A hydroxyl's O at an O vacancy holding two H (charge +2) in amorphous In2O3 was studied in r2SCAN ΔSCF (remark: a learned potential made the glass), where its 1σ spread of the O 1s core-level binding-energy shift over 7 sites equals 0.44 eV.
The O atom (of those within 4 Å) whose 1s level changes most at an O vacancy holding one H (charge -1; with two electrons trapped on metals) in amorphous multicomponent oxide with In, Ga and Zn cations in a mole ratio of 3:1:2 was studied in LAK ΔSCF on r2SCAN geometries (remark: not checked against measurements; a learned potential made the glass; most sites may ionize in a larger cell; some sites aren't minima in HSE06; some sites include a lasting rearrangement of the glass; most sites are probably less stable than at charge +1), where its 1σ spread of the O 1s core-level binding-energy shift over 22 sites equals 0.44 eV.
The O atom (of those within 4 Å) whose 1s level changes most at an O vacancy (charge +2) in amorphous In-Ga oxide (In:Ga = 1:2) was studied in HSE06 ΔSCF on r2SCAN geometries (remark: not checked against measurements; a learned potential made the glass; some sites include a lasting rearrangement of the glass), where its 1σ spread of the O 1s core-level binding-energy shift over 37 sites equals 0.43 eV.
The O atom (of those within 4 Å) whose 1s level changes most at interstitial H (charge -1) in a-Ga-Zn-O (cation ratio Ga:Zn = 2:1) was studied in HSE06 ΔSCF on r2SCAN geometries (remark: not checked against measurements; a learned potential made the glass; some sites include a lasting rearrangement of the glass; most sites probably have a lower form), where its 1σ spread of the O 1s core-level binding-energy shift over 32 sites equals 0.45 eV.